Simulation summary

With r2SCAN+rVV10, we obtain for Mg4HfSnO8 (C2/m) an effective mass of electrons of 0.37 m_e.

With SCAN, we obtain for GaB5N6 (#189) ((11-20) in-plane biaxial strain of -1.6%) (remark: doubtful) an effective mass of electrons of 0.70 m_e.

With PBE, we obtain for KSc2AgS4 (#10) (in the unit cell of KSc2AgSe4) (remark: doubtful) an effective mass of electrons of 0.64 m_e.

With PBEsol, we obtain for ScBi2FeO6 (#146) (+2% (0001) biaxial strain, out-of-plane dimension fixed) (remark: not the ground state; doubtful) an effective mass of electrons of 3.52 m_e.

With PBEsol, we obtain for TaVO5 (P21/m) (-1% uniaxial strain along [100]) (remark: doubtful) an effective mass of electrons of 4.67 m_e.

Calculations on hexagonal boron nitride (uniaxial [11-20] strain of -1%) with r2SCAN yield an effective mass of electrons of 0.55 m_e.

With r2SCAN, we obtain for HfWO5 (Pm) an effective mass of electrons of 0.74 m_e.

With LDA, we obtain for BaCl2 (P-62m) an effective mass of electrons of 0.56 m_e.

Calculations on CsKGe2Br6 (#6) (uniaxial [100] strain of -3%) with r2SCAN yield an effective mass of electrons of 0.55 m_e.

Calculations on a sheet of Hf2SnS5Se with PBEsol yield an effective mass of electrons of 0.45 m_e.

With TPSS, we obtain for γ-magnesium dihydride ((001) in-plane biaxial strain of -1%) an effective mass of electrons of 0.54 m_e.

With LDA, we obtain for ScGa2AlO6 (#8) an effective mass of electrons of 0.34 m_e.